{"formula": "BaReO3", "sg": "Pm-3m", "xc": "r²SCAN", "atomic volume [Å³ per atom]": 13}
{"formula": "Co2KF6", "sg": "F-43m, No. 216", "xc": "r2SCAN+U", "maximum magnetic moment on an individual atom [μ_B]": 3.12, "magnetisation μ0M [T]": 0.09, "energy of the lowest non-ferromagnetic order relative to the ferromagnetic state [meV per magnetic atom]": -114.9}